DFT results

Formula	Symmetry	Case	Functional	Result
Mo₄CuGeC₂	P6̄m2	cell parameters taken from Mo₄AuGeC₂	MS-B86bl	N(E) within ~0.2 eV of E_F 0.602 states/eV per atom
Ge6SSe4Te	Cm	at 4.5 GPa	GGA-PBEsol	atomic volume 21 Å³/atom
Co₄PtPd₂Ni₃	P4mm	at p = 10 GPa	GGA-PBEsol	a 2.552 Å; lattice parameter c 17.51 Å; density 11.93 g/cm^3; mean nearest-neighbor separation 2.453 Å; shortest Pt–X distance (X in the first shell) 2.552 Å; first-shell Pt bond distance (max.) 2.779 Å
GeSb₄STe₆	P3̄m1	-	vdW-DF3-opt1	formation enthalpy -0.2 eV/atom